- MgZnO2 [Cm], V_Mg (q = 0) (site 1 of 2), 36-atom cell: BLYP+D3 total magnetization of the cell 2 μ_B, largest atomic spin magnetic moment 0.363 μ_B
- InAlAsSb [R3m], V_In (q = 0), 28-atom cell: PBE+D3 (remark: doubtful: the moment doesn't fit the electron count, so bands are partly filled on this k-mesh) total magnetization of the cell 0.761 μ_B, largest atomic spin magnetic moment 0.391 μ_B
- InAlN2 [I-42d], neutral In vacancy, 32-atom cell: r2SCAN total magnetization of the cell 1 μ_B, largest atomic spin magnetic moment 0.182 μ_B
- SnMgO2 [P2_1/m], Sb_Sn, 1 in 8: r2SCAN (remark: doubtful: the moment doesn't fit the electron count, so bands are partly filled on this k-mesh) total magnetization of the cell 0.556 μ_B, largest atomic spin magnetic moment 0.028 μ_B
- Li2AgCl3 [Immm], F_i (q = 0), 30-atom cell: PBEsol (remark: doubtful) total magnetization of the cell 0.005 μ_B, largest atomic spin magnetic moment 0.001 μ_B
- Mg2HfSiAs4 [I-4], In_Si, 1 in 4: PBEsol (remark: doubtful) total magnetization of the cell 0.326 μ_B, largest atomic spin magnetic moment 0.028 μ_B
- ε-FeSi [P213], Sn substituting for Si, 1 in 16: PBE (remark: doubtful: the moment doesn't fit the electron count, so bands are partly filled on this k-mesh) total magnetization of the cell 14.59 μ_B, largest atomic spin magnetic moment 1.185 μ_B
- MnFe2Al [Immm], V_Al (q = 0), under +0.75% of biaxial strain in the (100) plane ({110} on the underlying cubic axes), 32-atom cell: LAK (remark: doubtful: the moment doesn't fit the electron count, so bands are partly filled on this k-mesh) total magnetization of the cell 32.73 μ_B, largest atomic spin magnetic moment 3.527 μ_B
- Ca3AsCl3 [Pm-3m], V_Cl (q = 0), 28-atom cell: AM05 total magnetization of the cell 0.999 μ_B, largest atomic spin magnetic moment 0.065 μ_B
- GeSiO4 [Cmmm], N_O (next to 1 Ge and 2 Si), under +1% of biaxial strain in the (001) plane ({001} on the underlying tetragonal axes), 25% N: r2SCAN total magnetization of the cell 1 μ_B, largest atomic spin magnetic moment 0.623 μ_B
- SrCaF4 [P4/mmm], Bi_Ca, 1 in 4: RPBE+D3 total magnetization of the cell 0.999 μ_B, largest atomic spin magnetic moment 0.590 μ_B
- K4ZnP2 [R-3m], Eu substituting for K (10-fold site), 1 in 16: r2SCAN (remark: doubtful) total magnetization of the cell 7.001 μ_B, largest atomic spin magnetic moment 6.879 μ_B